Computed values

r²SCAN+rVV10 run on In5AuSe8 (C2, No. 5), Mössbauer hyperfine parameters of 197Au finished: quadrupole splitting ΔE_Q of Au = 0.55 mm/s, principal component of the electric field gradient at the gold site = 5.05 ×10²¹ V/m², EFG asymmetry parameter η at the Au site = 0.41
r²SCAN with spin–orbit coupling run on AuMnAsO (P4/nmm, No. 129) finished: m_L(Mn) with spins along the c direction = -0.006 μB, m_L(As) with spins along the c direction = 0.004 μB, μ_orb of Mn (spins ∥ [110]) = 0.003 μB, μ_orb of Au (spins ∥ [110]) = 0.015 μB, μ_orb of As (spins ∥ [110]) = 0.002 μB
DD-RSH-CAM run on zinc-blende InAs (F-43m), Bi on In's site (remark: further charges may be stable) finished: zero-phonon transition energy for electron capture by the q = +2 defect = 0.30 eV, Franck-Condon shift d_FC for capture of an electron by a center of charge +2 = 0.16 eV, average phonon energy for electron capture in charge state +2 = 22 meV, lower limit of the Huang-Rhys parameter for electron capture at q = +2 = 7.0, classical energy barrier to non-radiative electron capture by the defect in charge state +2 = 0.03 eV
r²SCAN+rVV10 with HSE06 band edges run on GeSb2Te4(0001) contacted by MoP(0001) (remark: this method failed a lab check: a barrier's change between two metals on one substrate) finished: E_c − E_F at the interface = -0.10 eV, E_F − E_v at the interface = 0.22 eV
r²SCAN with spin–orbit coupling run on BiBa5SbO2 (P4/mmm, No. 123), p-type conduction (remark: The undoped crystal's own electrons and holes change the coefficient by 10 μV/K or more up to 10¹⁸ per cm³ at 600 K and up to 10¹⁹ at 900 K, and the second set's often at heavier doping and lower temperature too. Those values, of which some even have their sign reversed, hang on the gap, and on giving electrons and holes the same relaxation time. r2SCAN usually makes a gap too narrow. HSE06 gives these bands a gap of 0.52 eV) finished: thermopower at 900 K for a doping level of 1e+18 cm⁻³ = -1 uV/K
r²SCAN run on Mn2Fe(CN)6 (P-31m), at 300 K finished: a-axis κ_ph within one 100 nm crystallite = 2.9 W/(m K), b-axis κ_ph within one 100 nm crystallite = 2.9 W/(m K), lattice thermal conductivity along the c axis within a single 100 nm grain = 3.2 W/(m K)
r²SCAN run on AgPt6Sb (Fm-3m, No. 225) finished: principal component of the electric field gradient at the platinum site = 20.2 ×10²¹ V/m², EFG asymmetry parameter η at the Pt site = 0.01
r²SCAN with HSE06 band edges run on TiSrSiO5 (C2/c, No. 15), titanium-site niobium (remark: further charges may be stable) finished: donor ionization energy (+/0) = 0.77 eV
r²SCAN+rVV10 shifted to the HSE06 gap run on Fe2SeS (P4mm) finished: refractive index at 589 nm (E ⊥ c) = 3.90, c-axis refractive index at 589 nm = 2.54
r²SCAN run on Pt3Rh3B2 (Cmcm, No. 63) finished: EFG asymmetry parameter η at the B site = 0.07
r²SCAN run on Ir5ZnIn2B2 (P4/mbm), neutral Zn vacancy, Zn-rich (remark: ends as In on Zn's site beside a vacancy of In) finished: change in total magnetic moment = 0.0 μB
r²SCAN with spin–orbit coupling run on orpiment (arsenic trisulfide) (P2_1/c, No. 14) finished: intrinsic Seebeck coefficient at 900 K with DOS scattering = 374 uV/K
r²SCAN run on PuCrAcO6 (P-31c, No. 163) finished: computed fundamental gap including spin–orbit effects = 0.37 eV
r²SCAN with HSE06 band edges run on double perovskite TaScBa2O6 (Fm-3m, No. 225), barium-site lanthanum, in the growth environment that most promotes this defect (remark: further charges may be stable) finished: defect formation energy at mid-gap = -1.29 eV
r²SCAN with HSE06 band edges run on barium yttrium oxide (BaY2O4) (Pnma, No. 62), yttrium interstitial, in the growth environment that most promotes this defect finished: defect formation energy at mid-gap = 1.08 eV
r²SCAN+rVV10 run on Au2KRb3As2 (Pm, No. 6), Mössbauer hyperfine parameters of 197Au finished: quadrupole splitting ΔE_Q of Au = -5.48 mm/s, principal component of the electric field gradient at the gold site = -51.6 ×10²¹ V/m², EFG asymmetry parameter η at the Au site = 0.09
r²SCAN run on YIr4Ge6 (I-42m), 193Ir Mössbauer spectrum finished: quadrupole splitting ΔE_Q of Ir = 1.51 mm/s, principal component of the electric field gradient at the iridium site = 8.46 ×10²¹ V/m², EFG asymmetry parameter η at the Ir site = 1
r²SCAN run on Pt2HfScLa2 (Ibam, No. 72) finished: principal component of the electric field gradient at the platinum site = 13.4 ×10²¹ V/m², EFG asymmetry parameter η at the Pt site = 0.11
r²SCAN+U run on monoclinic perovskite lanthanum vanadite finished: conduction-band effective mass 6° off the bc-plane normal = 7.3 m₀, effective electron mass at 6° to the c direction = 16 m₀, electron effective mass along b = 25 m₀
HSE06 with spin–orbit coupling run on γ-orthorhombic boron, p-type conduction finished: thermopower at room temperature for a doping level of 1e+18 cm⁻³ = 574 uV/K, thermopower at room temperature for a doping level of 1e+19 cm⁻³ = 377 uV/K, thermopower at room temperature for a doping level of 1e+20 cm⁻³ = 186 uV/K, thermopower at room temperature for a doping level of 1e+21 cm⁻³ = 61 uV/K
r²SCAN with spin–orbit coupling run on GaFe8Hf3 (R3m, No. 160) finished: m_L(Ga) with spins along the c direction = -0.003 μB, orbital magnetic moment of gallium with spins along the a axis = -0.002 μB
r²SCAN+rVV10 run on LiTaO3(11−20)–Pt3Sn(111) interface (remark: this method failed a lab check: a work of adhesion's change between two substrates) finished: interfacial cleavage energy = 0.98 J/m², adhesion energy W_ad (capped at twice the metal's surface energy) = 0.98 J/m², θ_c = 115 deg
r²SCAN+U run on BaFe2P2O8 (P1, No. 1) finished: √⟨u_a²⟩ of Ba at 298 K = 0.094 Å, rms displacement of Ba along the b axis at 298 K = 0.095 Å, square root of the c-axis mean-square displacement (MSD) of Ba at 298 K = 0.103 Å, square root of the c-axis mean-square displacement (MSD) of Fe at 298 K = 0.089 Å
r²SCAN run on SnAl2Ca5 (I4/mcm, No. 140) finished: Fermi-level density of states = 0.34 per eV per atom, unrenormalised electronic heat capacity coefficient = 6.40 mJ/(mol K²)
r²SCAN run on AlScY2 (P4mm, No. 99) finished: Al quadrupolar coupling constant C_Q (absolute value) = 5.98 MHz, highest Al NQR frequency = 1.79 MHz
r²SCAN+rVV10 run on IrCs3Br7 (P4/mbm, No. 127) finished: magnitude of the Ir spin magnetic moment with spin-orbit coupling = 0.11 μB
r²SCAN run on gallium phosphide (GaP) (F-43m, No. 216), lanthanum diffusing interstitially, zinc-blende, triply positive finished: 3D migration energy barrier E_m = 0.63 eV
HSE06 run on Al42.86N14.29O42.86 glass, nitrogen on the oxygen site, average over sites (remark: this method missed its lab check in oxides; a learned potential made the glass; only 1 of 6 sites gave a value) finished: vertical level position in the gap measured from E_V, charge change 0 to +1 = -0.33 eV, unrelaxed charge transition level, energy below E_CBM, 0 → +1 in the 0 geometry = 5.09 eV
r²SCAN with spin–orbit coupling run on indium gallium zinc oxide (ZnInGaO4) (R3m, No. 160) finished: Seebeck coefficient S of the undoped material at 900 K = -822 uV/K
r²SCAN run on Zn3TeS2 (Cc, No. 9) finished: hole effective mass including the polaron correction = 0.69 m₀
r²SCAN run on Au2PdLa6 (P2_1/c, No. 14), Mössbauer hyperfine parameters of 197Au finished: quadrupole splitting ΔE_Q of Au = 2.42 mm/s, principal component of the electric field gradient at the gold site = 20.2 ×10²¹ V/m², EFG asymmetry parameter η at the Au site = 0.90
r²SCAN run on Rh2MnZr3 (P4/mmm, No. 123) finished: Néel temperature T_N = 1020 K, largest spin-wave velocity = 31 km/s, slowest magnon speed = 22 km/s